Computed values

Task: estimate the MACE-MPA-0 (machine-learned potential) result for KNaZn₃O₄ [No. 8] (+2.25% biaxial strain in the (001) plane).
Answer: E_strain 4.078 meV/atom and average in-plane normal stress (+ tensile, − compressive) 2.035 GPa